Computed values

PRbZn (space group P63/mmc) was studied in DFT-HSE06, where its calculated energy gap equals 1.42 eV. Within DFT-HSE06, HoO6Pb2Sb (space group P21/c) (remark: 4f levels left out) is found to have a calculated energy gap of 3.77 eV.